First-principles data

harmonic transition-state theory on optB88-vdW//rev-vdW-DF2 gives SiF2N(CH3)2* → SiFN(CH3)2* + F* on Ni/Si-terminated NiSi(111) (remark: the same calculation in rev-vdW-DF2 missed its lab check on barriers; the surface itself rearranges; no saddle, as the path falls straight to the products) a common logarithm of the rate constant of the back reaction in s⁻¹ per site, at 300 °C and unit coverages of 5.8.
harmonic transition-state theory on optB88-vdW//rev-vdW-DF2 gives the reaction HCl* → Cl* + H* on Si/Ti-terminated C54-TiSi2(131) (axes a < b < c) (remark: the same calculation in rev-vdW-DF2 missed its lab check on barriers; probably too high; no saddle, as the path falls straight to the products; a reactant or product has no intact minimum) a common logarithm of the rate constant of the back reaction in s⁻¹ per site, at 300 °C and unit coverages of -0.1.
harmonic transition-state theory on optB88-vdW//rev-vdW-DF2 gives the reaction Mo(CH3C(CH2)(CH3)N)* → Mo* + CH3C(CH2)(CH3)N* on Si-terminated tetragonal MoSi2(112) (remark: the same calculation in rev-vdW-DF2 missed its lab check on barriers; the surface itself rearranges; no saddle, and the path may rise further) a common logarithm of the rate constant of the back reaction in s⁻¹ per site, at 300 °C and unit coverages of 4.9.
harmonic transition-state theory on rev-vdW-DF2 gives the reaction Co(NO)* → Co* + NO* on Co/Si-terminated CoSi(100) precovered with 15.4 Si per nm² (lateral cell area: 1.17 nm²) (remark: this method missed its lab check on clean surfaces' barriers; the surface itself rearranges; the layer rearranges into a higher form than its reference, and a lower one may exist; the program warned about an electronic state) a common logarithm of the rate constant of the back reaction in s⁻¹ per site, at 300 °C and unit coverages of -1.9.
harmonic transition-state theory on optB88-vdW//rev-vdW-DF2 predicts that dissociation of adsorbed CH3OH into CH2OH* and H* on Al-terminated Al3Ti(110) (remark: the same calculation in rev-vdW-DF2 missed its lab check on barriers; a lower minimum than the products' lies just after the saddle) has a common logarithm of the rate constant of the back reaction in s⁻¹ per site, at 300 °C and unit coverages of 1.0.
harmonic transition-state theory on optB88-vdW//rev-vdW-DF2 predicts that the reaction Mo(OH)F4* + H* → MoF4* + H2O* on Mo(110) (remark: the same calculation in rev-vdW-DF2 missed its lab check on barriers; a lower path, on which other bonds change too, may exist; a lower minimum than the products' lies just after the saddle) has a common logarithm of the rate constant of the back reaction in s⁻¹ per site, at 300 °C and unit coverages of 4.9.
harmonic transition-state theory on rev-vdW-DF2 predicts that the reaction Al(C2H5)3F* → Al(C2H5)3* + F* on Al/Rh-terminated RhAl(110) (remark: this method missed its lab check on barriers) has a common logarithm of the rate constant of the back reaction in s⁻¹ per site, at 300 °C and unit coverages of 10.8.
harmonic transition-state theory on RPBE//rev-vdW-DF2 predicts that the reaction Si(CH3)3(OC(CF3)(CHC(CF3)(O)))* → hfac* + Si(CH3)3* on Ir(111) (hfac: hexafluoroacetylacetonate) has a common logarithm of the rate constant of the back reaction in s⁻¹ per site, at 300 °C and unit coverages of -0.2 and a log10 of the reaction probability per gas-surface collision at 300 °C of -26.6.
harmonic transition-state theory on optB88-vdW//rev-vdW-DF2 gives the reaction Al(CH3CH(CH2)CH3)(hfac)* → Al(CH3CH(CH2)CH3)* + hfac* on Al-terminated θ-CuAl2(001) (hfac: hexafluoroacetylacetonate) (remark: the same calculation in rev-vdW-DF2 missed its lab check on barriers; the surface itself rearranges; the barrier may be too low, as DFT didn't follow the whole path) a common logarithm of the rate constant of the back reaction in s⁻¹ per site, at 300 °C and unit coverages of 5.2.
harmonic transition-state theory on r2SCAN+rVV10//rev-vdW-DF2 gives the reaction NiCl2* + SiCl3* → NiCl* + SiCl4* on Si-terminated NiSi2(111) (remark: the same calculation in rev-vdW-DF2 missed its lab check on barriers; only an estimate, as no saddle converged; further bonds break past the saddle) a common logarithm of the rate constant of the back reaction in s⁻¹ per site, at 300 °C and unit coverages of 6.7.
harmonic transition-state theory on RPBE//rev-vdW-DF2 predicts that Cu(111): cyclo[CH2CHCHCH2CHCHCHCH]* → cyclo[CH2CHCHCHCHCHCHCH]* + H* has a common logarithm of the rate constant of the back reaction in s⁻¹ per site, at 300 °C and unit coverages of 8.3 and a log10 of the reaction probability per gas-surface collision at 300 °C of -17.5.
harmonic transition-state theory on r2SCAN+rVV10//rev-vdW-DF2 predicts that the reaction SiHOH* → SiOH* + H* on Ru(0001) (remark: the same calculation in rev-vdW-DF2 missed its lab check on barriers; no saddle was found on the path) has a common logarithm of the rate constant of the back reaction in s⁻¹ per site, at 300 °C and unit coverages of 11.4.
harmonic transition-state theory on rev-vdW-DF2 gives the reaction Mo(N(CH3)2)4* → Mo(N(CH3)2)3* + N(CH3)2* on Si-terminated Mo3Si(110) (remark: this method missed its lab check on barriers; no saddle was found on the path) a common logarithm of the rate constant of the back reaction in s⁻¹ per site, at 300 °C and unit coverages of -12.4 and a log10 of the reaction probability per gas-surface collision at 300 °C of 0.0.
harmonic transition-state theory on rev-vdW-DF2 gives Si2H6* → SiH3SiH2* + H* on Co/Si-terminated CoSi2(110) (remark: this method missed its lab check on barriers; a bond is so stretched that an adsorbate may be little more than its pieces; it probably has a faster way to split; no saddle was found on the path; a reactant or product has no intact minimum; further bonds break past the saddle) a common logarithm of the rate constant of the back reaction in s⁻¹ per site, at 300 °C and unit coverages of -0.3.
harmonic transition-state theory on r2SCAN+rVV10//rev-vdW-DF2 predicts that the formation of 2 H* from surface-bound H2 on the (111) facet of Rh with 2.5 Cp rings per nm² already adsorbed (lateral cell area: 1.57 nm²) (remark: the same calculation in rev-vdW-DF2 missed its lab check on clean surfaces' barriers; the slab's lower magnetic state isn't used) has a common logarithm of the rate constant of the back reaction in s⁻¹ per site, at 300 °C and unit coverages of 7.2 and a log10 γ (reaction probability per gas-phase collision with the surface, no blocking by the layer, 300 °C) of 0.0.
harmonic transition-state theory on r2SCAN+rVV10//rev-vdW-DF2 gives the reaction Ti(N(CH3)2)2(NH2)Cl* → Ti(N(CH3)2)2(NH2)* + Cl* on N/Ti-terminated TiN(100) (remark: the same calculation in rev-vdW-DF2 missed its lab check on barriers; a lower minimum than the products' lies just after the saddle) a common logarithm of the rate constant of the back reaction in s⁻¹ per site, at 300 °C and unit coverages of 12.3.
harmonic transition-state theory on r2SCAN+rVV10//rev-vdW-DF2 predicts that the Al(CH3)2* + RuF5* → Al(CH3)2F* + RuF4* step on the (100) surface of RuAl with Al termination (remark: the same calculation in rev-vdW-DF2 missed its lab check on barriers) has a common logarithm of the rate constant of the back reaction in s⁻¹ per site, at 300 °C and unit coverages of -13.8.
harmonic transition-state theory on RPBE//rev-vdW-DF2 predicts that the reaction cyclo[CH2CH2CH2CH2CHCH]* → cyclo[CH2CH2CH2CHCHCH]* + H* on Al-terminated γ-TiAl(110) has a common logarithm of the rate constant of the back reaction in s⁻¹ per site, at 300 °C and unit coverages of 2.7 and a log10 of the reaction probability per gas-surface collision at 300 °C of -16.5.
harmonic transition-state theory on rev-vdW-DF2 gives the formation of HI* and Al* from AlI* and H* on the Al-terminated Al3Ta (110) facet (remark: this method missed its lab check on barriers; probably too high; only an estimate, as no saddle converged) a common logarithm of the rate constant of the back reaction in s⁻¹ per site, at 300 °C and unit coverages of 13.1.
harmonic transition-state theory on RPBE//rev-vdW-DF2 predicts that the acetylacetonate detachment step on Al–Ni-terminated NiAl(110) (Al(CH3CH(CH2)CH3)2(acac)* → Al(CH3CH(CH2)CH3)2* + acac*) (acac: acetylacetonate) (remark: only an estimate, as no saddle converged) has a common logarithm of the rate constant of the back reaction in s⁻¹ per site, at 300 °C and unit coverages of 0.0 and a log10 of the reaction probability per gas-surface collision at 300 °C of -26.1.
harmonic transition-state theory on rev-vdW-DF2 gives Hf(NH)Cl3* → HfCl3* + NH* on Hf/N-terminated HfN(100) (remark: this method missed its lab check on barriers; the program warned about an electronic state; only an estimate, as no saddle converged) a common logarithm of the rate constant of the back reaction in s⁻¹ per site, at 300 °C and unit coverages of 10.4.
harmonic transition-state theory on r2SCAN+rVV10//rev-vdW-DF2 gives the reaction TaH* + H* → Ta* + H2* on Si-terminated TaSi2(10-12) (remark: the same calculation in rev-vdW-DF2 missed its lab check on barriers) a common logarithm of the rate constant of the back reaction in s⁻¹ per site, at 300 °C and unit coverages of 7.4.
harmonic transition-state theory on RPBE//rev-vdW-DF2 gives H loss from adsorbed MoO2(NH2)Cl to give MoO2(NH)Cl* and H* on β-Mo2N(001) with Mo/N termination (remark: the program warned about an electronic state) a common logarithm of the rate constant of the back reaction in s⁻¹ per site, at 300 °C and unit coverages of 3.7.
harmonic transition-state theory on optB88-vdW//rev-vdW-DF2 predicts that the reaction CoH(PF2)(PF3)* → CoH(PF3)* + PF2* on Al/Co-terminated CoAl(110) (remark: the same calculation in rev-vdW-DF2 missed its lab check on barriers; a ligand is bound by another atom than usual; the program warned about an electronic state) has a common logarithm of the rate constant of the back reaction in s⁻¹ per site, at 300 °C and unit coverages of 7.5.